| Crystal | Space group | System | Method | Remark | Result |
|---|---|---|---|---|---|
| MgHg4SeTe4 | Imm2 | neutral Hg vacancy (site 4 of 4), 30-atom cell | OFR2 | - | calculated HOMO-LUMO gap 0.000 eV |
| In2Al2N3P | Pm, no. 6 | point defect P_i^{0}, 32-atom cell | HSE06 | - | calculated HOMO-LUMO gap 0.000 eV |
| LaTiNO2 | P1, no. 1 | point defect As_O (site 6 of 8), 6.25% As | HSE06 | - | calculated HOMO-LUMO gap 1.108 eV; total magnetic moment per cell 1 μB; largest local spin magnetic moment μ_spin 0.288 μB |
| SnSi4 | C2/c, no. 15 | - | PBEsol | - | calculated HOMO-LUMO gap 0.000 eV |
| Cd7SnS2Se6 | Cm, no. 8 | point defect V_Cd^{0} (site 6 of 7), 32-atom cell | SOGGA11 | - | calculated HOMO-LUMO gap 0.000 eV |
| CaAuAs | P63mc | neutral Au vacancy, 24-atom cell | HSE06 | - | calculated HOMO-LUMO gap 0.000 eV |
| trigonal selenium | - | point defect Mo_Se, 5.56% Mo | rVV10 | doubtful: the moment doesn't fit the electron count, so bands are partly filled on this k-mesh | calculated HOMO-LUMO gap 0.000 eV |
| Ga2AlNP2 | P3m1, no. 156 | point defect In_Al (next to 1 N), 25% In | HSE06 | - | calculated HOMO-LUMO gap 0.040 eV |